formula	space group	theory	volume [Å³/atom]
NaGaSe2O8	C2/m	DFT-r2SCAN	13.0